First-principles data

compound & theory & remark & result \\
\hline
gas-phase reaction GeCl4(NH3) → GeCl4 + NH3 & r2SCAN-D4//PBE0-D3(BJ) & not checked against measurements & bond dissociation enthalpy at 298 K 18.9 kJ/mol \\
single Co adatom on 4H-SiC(0001), with one H on each top Si atom & r2SCAN+rVV10 & this method missed its lab check on metal adatoms & adsorption energy from the free atom (negative if bound) -2.375 eV \\